DFT results

According to PBEsol on r²SCAN geometries, the coherent twin boundary with (111) as the twin plane in InSb (F-43m) (a rotation twin, under 2% tensile biaxial strain in the plane) (remark: not checked against measurements) has a fault energy per unit area of 20.8 mJ/m².
According to r²SCAN with an RPA correction, the coherent twin boundary with (111) as the twin plane in BN (F-43m) (a rotation twin) (remark: not checked against measurements) has a fault energy per unit area of 99.1 mJ/m².